Simulation summary

Cr$_4$S$_8$Sn(1 1 0) surface [F$\bar{4}$3m], 10.6 Å thick film / DFT-r2SCAN / ⟨d$_{NN}$⟩: 2.332 angstrom / film thickness t from the outermost nuclear positions: 10.48 angstrom / minimum interatomic distance: 2.209 angstrom